PBEsol gives ZrAgZn [P-6m2] an atomic volume of 17 Å3/atom.

optB88-vdW gives MoW2N6 [C222] (at 1 GPa) a calculated E_g (direct) of 0.935 eV.

r2SCAN gives HfPd2P2 [P-3m1] a formation energy from the elements of -0.8 eV/atom.

PBEsol gives K2PtS2 [Immm] (+1% biaxial strain in the (010) plane) a frequency of the lowest Γ-point optical mode (negative values denote imaginary frequencies) of 85.92 1/cm, a mean high-frequency relative permittivity of 5.594 and a static refractive index n(0) averaged over directions of 2.365.

PBEsol gives B7N5P2 [I-4m2] (remark: doubtful) an ε(0) of 10.

r²SCAN+D3(BJ) predicts that ordered Sc0.4In0.4Al0.2N [R3m] has a frequency of the lowest Γ-point optical mode (negative values denote imaginary frequencies) of 88.17 1/cm, a mean high-frequency relative permittivity of 7.583, a static refractive index n(0) averaged over directions of 2.754 and a Δn (n_e − n_o) of -0.029.

PBEsol gives OsRuFe2P8 [C2/m] (+1% uniaxial strain along [001]) a ΔE vs. the undeformed cell of 1.929 meV per atom and a uniaxial tensile stress (negative in compression) of 4.586 GPa.

PBEsol gives CsKCa2Sb2 [P4mm] an atomic volume of 40 Å3/atom.